First-principles data

| Formula | Symmetry | System | Functional | Result |
|---|---|---|---|---|
| Ar | Fm-3m | at p = 4 GPa | DFT-LDA | V/N 23.6 Å³/atom |
| HgN3 | P21/c | at p = 1 GPa | optB88-vdW | calculated band gap 2.36 eV |